| Formula | Symmetry | System | Method | Remark | Result |
|---|---|---|---|---|---|
| melt-quenched amorphous N57.14Si42.86 | - | C interstitial defect (C(i)), average over sites | r2SCAN | the same calculation in HSE06 failed its lab check in oxides; a learned potential made the glass | charge-state transition level (0/-2) referenced to the VBM 1.90 eV; charge-state transition level (+1/-2) referenced to the VBM 1.51 eV |
| Ca2BiVO6 | Cmc21 | Mo substituting for vanadium (Mo(V)) | r2SCAN with HSE06 band edges | - | charge-state transition level (+1/0) referenced to the VBM 2.86 eV; charge-state transition level (+1/0) under the CBM 1.34 eV |
| rhombohedral LAO | R-3c | Si-H pair (Si(Al)–H(i)) | r2SCAN | Si_Al–H_i(+2) is lower with its parts further apart | charge-state transition level (+2/0) referenced to the VBM 3.23 eV |
| melt-quenched amorphous Al50N50 | - | Cu substituting for Al (CuAl), average over sites | r2SCAN | the same calculation in HSE06 failed its lab check in oxides; a learned potential made the glass | charge-state transition level (-1/-2) referenced to the VBM 1.82 eV |
| TmMoO4F | C2/m | O-on-F antisite (OF) | HSE06 | 4f levels left out | charge-state transition level (+2/+1) referenced to the VBM 0.61 eV; charge-state transition level (+2/+1) under the CBM 4.60 eV; charge-state transition level (+1/0) referenced to the VBM 2.53 eV; charge-state transition level (+1/0) under the CBM 2.69 eV |
| K3Ge(OH)S3·H2O | P-1 | vacancy on the H sublattice (VH), 2i position, fractional coordinates 0.36, 0.08, 0.38 | r2SCAN with HSE06 band edges | - | charge-state transition level (+1/-1) referenced to the VBM 1.36 eV; charge-state transition level (+1/-1) under the CBM 2.92 eV |
| zinc-blende Ge0.5Si0.5 | - | Gd substituting for Si (GdSi) | HSE06 | 4f levels left out | charge-state transition level (+1/0) referenced to the VBM 0.33 eV; charge-state transition level (+1/0) under the CBM 0.77 eV; charge-state transition level (0/-1) referenced to the VBM 0.40 eV; charge-state transition level (0/-1) under the CBM 0.69 eV |
| Cu3VTe3S | R3m | Mg substituting for Cu (Mg(Cu)) | r2SCAN with HSE06 band edges | further charges may be stable | charge-state transition level (0/-1) referenced to the VBM 0.65 eV; charge-state transition level (0/-1) under the CBM 0.40 eV |
| RhSbS3 | Pnma | F substituting for S (FS), direct coordinates 0.17 0.25 0.49, Wyckoff symbol 4c | HSE06 | - | charge-state transition level (+1/-1) referenced to the VBM 0.89 eV; charge-state transition level (+1/-1) under the CBM 0.35 eV; charge-state transition level (-1/-2) referenced to the VBM 0.96 eV; charge-state transition level (-1/-2) under the CBM 0.28 eV |
| Hf3SnO8 | P2 | Nb substituting for Hf (NbHf), on the 1a site, fractional coordinates 0, 0, 0 | r2SCAN with HSE06 band edges | further charges may be stable | charge-state transition level (+1/0) referenced to the VBM 4.33 eV; charge-state transition level (+1/0) under the CBM 1.17 eV |
| barium nitride hydride (Ba2NH) | R-3m | N self-interstitial (N(i)) | r2SCAN with HSE06 band edges | further charges may be stable | charge-state transition level (+1/-1) referenced to the VBM 1.02 eV; charge-state transition level (+1/-1) under the CBM 0.96 eV |
| Sr4AlNbO8 | P21/c | W substituting for Nb (WNb) | r2SCAN with HSE06 band edges | - | charge-state transition level (+1/0) referenced to the VBM 3.77 eV; charge-state transition level (+1/0) under the CBM 0.83 eV; charge-state transition level (0/-1) referenced to the VBM 4.22 eV; charge-state transition level (0/-1) under the CBM 0.39 eV |
| CdZn3Te4 | P-43m | Zn vacancy | HSE06 | - | charge-state transition level (+2/0) referenced to the VBM 0.03 eV; charge-state transition level (+2/0) under the CBM 2.01 eV; charge-state transition level (0/-1) referenced to the VBM 0.30 eV; charge-state transition level (0/-1) under the CBM 1.74 eV |
| chalcopyrite zinc germanium arsenide | - | vanadium substituting for Zn | HSE06 | - | charge-state transition level (+1/0) referenced to the VBM 0.51 eV; charge-state transition level (+1/0) under the CBM 0.52 eV |
| chalcopyrite CuBSe2 | I-42d | Si on B's site | DD-RSH-CAM | - | charge-state transition level (+1/-1) referenced to the VBM 1.85 eV; charge-state transition level (+1/-1) under the CBM 0.80 eV |
| rhombohedral silver bismuth selenide | R-3m | vanadium substituting for Bi | DD-RSH-CAM | - | charge-state transition level (0/-1) referenced to the VBM 0.11 eV; charge-state transition level (0/-1) under the CBM 0.56 eV |